Simulation summary

Within r²SCAN, a Zn atom (bonded to 3 O; 2.95 Å from the defect) at an O vacancy holding one H (charge -1; as H on metal; the missing O was bonded to 3 In; nearest metals In at 2.0 Å, In at 2.6 Å, In at 2.9 Å, Zn at 3.1 Å and In at 3.6 Å) in amorphous InGaZnO4 of low density (4.75 g/cm³) (remark: not checked against measurements; a learned potential made the glass; metals trap two of the electrons, and in HSE06 such forms are almost never as stable as charge +1; without the cell's charged background, about 0.2 eV higher per unit of positive charge; with the core hole its sign may differ) is found to have an initial-state zinc 1s core-electron binding energy minus its mean value in the film without defects of 0.98 eV and an initial-state Zn 1s core-level binding energy shift relative to the same atom in the defect-free structure of 0.41 eV.